We ran r2SCAN+D3(BJ) on Hf3Te2SeH3I3 (space group Cm) and found that its formation energy is -1.03 eV/atom.